Formula, Space group, Functional, Mean Bader charge on potassium atoms [e], Mean Bader charge on chromium atoms [e], Mean Bader charge on chlorine atoms [e], Mean Bader charge on fluorine atoms [e]
KCrCl₂F, "P4/mmm, tetragonal", r2SCAN+U, 0.87, 1.52, -0.79, -0.80